DFT results

bare Ru(0001) versus methylated amorphous SiO2 (a model of SiOCH), with 2.8 Si-CH3 and 1.4 OH per nm², initial uptake of bis(acetylacetonato)dicarbonylruthenium with no inhibitor, precursor at 10 Pa by transition-state theory on optB88-vdW//r2SCAN+rVV10 (no better than guessing on published processes) (remark: r2SCAN+rVV10 missed its lab check on sticking probabilities; first steps on ideal surfaces, not a film's selectivity; one patch of a glass that a learned potential made; the slab may have a lower form; this approach missed its lab check on selectivity; uptake on Ru(0001) may be too high) -> log10 of the uptake rate on Ru(0001) over that on SiOCH (250 °C) 7.9, log10 of the uptake rate on Ru(0001) over that on SiOCH (350 °C) 7.4